Calculated properties

| crystal | case | theory | remark | initial-state O 1s binding-energy shift from the perfect crystal (one atom 4.0 Å from the defect's centre) [eV] |
|---|---|---|---|---|
| C-type Y2O3 | Cu_Y center, charge state -2, at the Y site coordinated by 6 O at 2.25–2.33 Å | r2SCAN | such values missed their lab check | -0.42 |